DFT results

CrGeO₄ (I4₁md, tetragonal) was studied in GGA-PBEsol, where its density of states within about 0.4 eV of the Fermi energy equals 0.212 states/eV per atom, its degree of spin polarisation around EF equals 99.66 % and its maximum atom-resolved spin moment equals 1.771 μB.
Cd substituting for Ca in CaScNi2Al4 (Amm2) (1 in 4) was studied in DFT-LDA, where its density of states within about 0.4 eV of the Fermi energy equals 0.484 states/eV per atom.
A tantalum-for-palladium substitution (Ta_Pd) in Ti-Pd compound TiPd₂ (I4/mmm, tetragonal) (site fraction 1/18) was studied in BEEF-vdW, where its density of states within about 0.4 eV of the Fermi energy equals 0.769 states/eV per atom.
A titanium-for-platinum substitution (Ti_Pt) in L11 CuPt (site fraction 1/16) was studied in GGA-PBEsol, where its density of states within about 0.4 eV of the Fermi energy equals 0.539 states/eV per atom.
Within EV93, K4ZnCdPbSn (Cm) (remark: doubtful: the gap is so narrow that the bands may be inverted) is found to have a me* of 0.51 mₑ.
Within HSE06 hybrid DFT, ordered SrYAuSe₀.₅S₂.₅ (Pm, monoclinic) is found to have a crystal density of 5.663 g/cc, a mean NN distance of 2.694 Å, a unit cell dimension a of 8.280 Å, a cell length b of 4.028 Å, a c-axis lattice parameter of 8.943 Å and a β (conventional cell) of 104.2 degrees.
Zr6NbAu (C2/m) was studied in BEEF-vdW, where its density of states within about 0.4 eV of the Fermi energy equals 1.346 states/eV per atom.
Within GGA-PBEsol, the (010) surface plane of Co-Pt-Ni compound Co₂PtNi₄ (Imm2, orthorhombic) (5.2 Å thick film) is found to have a magnetic moment per atom of 1.00 μB per atom.
Within HSEsol, the neutral hydrogen interstitial (Hᵢ) in ordered Ga₀.₅Al₀.₅P₀.₂₅As₀.₇₅ (Pmm2, orthorhombic) (32-atom host supercell) is found to have a theoretical maximum bandgap in the neighbourhood of the Fermi energy of 1.175 eV and a theoretical HOMO-LUMO energy gap ΔEHL of 0.000 eV.
A 2D sheet of YHBrI (P6₃mc, hexagonal) (layer number N = 1) was studied in HISS, where its theoretical minimum direct band gap equals 4.856 eV.
A (101̄0)-oriented film of Sm-Cd compound SmCd₂ (around 9 angstroms thick, outermost cadmium swapped out for lithium) was studied in r2SCAN meta-GGA, where its vacuum work function equals 3.09 eV.
ordered Sr₀.₅Ca₁.₅Ge (Pmc2₁, orthorhombic) was studied in GGA-PBEsol, where its elastic-constant Debye temperature TD equals 276.6 K.